DFT results

SnTe₂ (tin ditelluride) (space group P-3m1) | r2SCAN | net spin moment 0.00 μB/atom
K₂W₇N₁₂ (space group P-31m) | r2SCAN | net spin moment 0.00 μB/atom
HP₂O₃ (space group P1) | r2SCAN | net spin moment 0.00 μB/atom
CaMn₂O₄ (space group Fddd) | r²SCANh | net spin moment 0.00 μB/atom
KPt₃In₅Ga (space group P-3m1) | r²SCAN+rVV10 | net spin moment 0.00 μB/atom
PtGa (space group P6₃/mmc) | r2SCAN | net spin moment 0.00 μB/atom
KNi₂TiO₃(AsO₄) (space group R-3) | r²SCAN+U+rVV10 | net spin moment 0.00 μB/atom
MgIn2Te4 (space group I-4) | PBEsol | net spin moment 0.00 μB/atom